## Nb1 Ti1 in P-6m2, 3:3 superlattice
DFT-LDA results
density of states within about 0.4 eV of the Fermi level: 1.456 states/eV per atom

## Fe1 Mn1 P2 Ta8 in P4/m, 2:2 superlattice
DFT (PBEsol) results
density of states within about 0.4 eV of the Fermi level: 0.885 states/eV per atom
spin polarisation near the Fermi level: -3.05 %
largest spin moment on one atom: 0.585 μB

## Co1 Ge4 Ni6 Pd1 in P4mm, 2:2 superlattice
r2SCAN meta-GGA results
density of states within about 0.4 eV of the Fermi level: 0.469 states/eV per atom

## Al1 Ca2 Pt2 in Immm
r2SCAN meta-GGA results
density of states within about 0.4 eV of the Fermi level: 0.395 states/eV per atom

## Fe1 Pt1 Ru1 in I4mm
DFT (PBEsol) results
remark: not the ground state
density of states within about 0.4 eV of the Fermi level: 1.099 states/eV per atom
spin polarisation near the Fermi level: 3.10 %
largest spin moment on one atom: 1.873 μB
magnetocrystalline anisotropy (positive for an easy axis): -0.017 meV/atom
magnetocrystalline anisotropy per volume (positive for an easy axis): -0.203 MJ/m³
orbital moment of the most magnetic element: 0.046 μB

## post-perovskite CaIrO3
DFT-LDA results
density of states within about 0.4 eV of the Fermi level: 0.546 states/eV per atom
largest spin moment on one atom: 0.000 μB

## Y4Ru2Zn2BC in Pmma, 2 + 2 superlattice
DFT (PBEsol) results
density of states within about 0.4 eV of the Fermi level: 0.474 states/eV per atom

## CrB-type YSi in Cmcm
r2SCAN+rVV10 results
density of states within about 0.4 eV of the Fermi level: 0.492 states/eV per atom

## Co2 Nb3 Ni2 Ta1 in I4mm, 1:1 superlattice
DFT-LDA results
density of states within about 0.4 eV of the Fermi level: 0.905 states/eV per atom

## C1 Hf1 Mg1 Nb1 in P2/c, 2:2 superlattice
r2SCAN+SOC results
density of states within about 0.4 eV of the Fermi level: 0.546 states/eV per atom

## Ag1 Au1 Ti2 in Pmm2, 3:3 superlattice
v2-sregTM results
density of states within about 0.4 eV of the Fermi level: 0.883 states/eV per atom
spin polarisation near the Fermi level: 18.33 %
largest spin moment on one atom: 0.840 μB

## C1 Si1 Sn1 in I-4m2
LAK results
density of states within about 0.4 eV of the Fermi level: 0.274 states/eV per atom

## Ag1 Cd1 Y2 in Fm-3m
SCAN results
density of states within about 0.4 eV of the Fermi level: 0.701 states/eV per atom

## Pd2 Ta5 V1 in P-4m2
rMS-RPBEl results
density of states within about 0.4 eV of the Fermi level: 0.920 states/eV per atom
spin polarisation near the Fermi level: 12.25 %
largest spin moment on one atom: 1.073 μB

## Pt3Al in Pm-3m
optPBE-vdW results
density of states within about 0.4 eV of the Fermi level: 0.597 states/eV per atom

## Pt2Ag5Au5 in Pmma, 2 + 2 superlattice
r2SCAN meta-GGA results
density of states within about 0.4 eV of the Fermi level: 0.343 states/eV per atom

## Hf4 In1 in Immm
v2-sregTM results
density of states within about 0.4 eV of the Fermi level: 0.990 states/eV per atom

## Al1 Fe1 La2 O6 in Fm-3m, 1:1 superlattice
DFT-LDA results
density of states within about 0.4 eV of the Fermi level: 0.352 states/eV per atom
spin polarisation near the Fermi level: -89.77 %
largest spin moment on one atom: 0.802 μB

## Hf2Rh3 in I4/mmm
TM results
density of states within about 0.4 eV of the Fermi level: 0.633 states/eV per atom

## Al4 As1 Au3 Ba2 in P-4m2
r2SCAN+rVV10 results
density of states within about 0.4 eV of the Fermi level: 0.489 states/eV per atom

## Cu1 Pd1 Se2 Te2 in P2, 4:4 superlattice
DFT (PBEsol) results
density of states within about 0.4 eV of the Fermi level: 0.466 states/eV per atom

## Al2 Cu4 Nb1 Ti1 in P4/mmm, 1:1 superlattice
DFT (PBEsol) results
density of states within about 0.4 eV of the Fermi level: 0.584 states/eV per atom
spin polarisation near the Fermi level: 0.75 %
largest spin moment on one atom: 0.424 μB

## Co2 Cu1 Fe2 Ga2 Ni1 in P-4m2
r2SCAN meta-GGA results
density of states within about 0.4 eV of the Fermi level: 0.461 states/eV per atom
spin polarisation near the Fermi level: -25.34 %
largest spin moment on one atom: 2.909 μB

## Te1 Ti3 in Cmcm
HSE06 hybrid DFT results
density of states within about 0.4 eV of the Fermi level: 0.525 states/eV per atom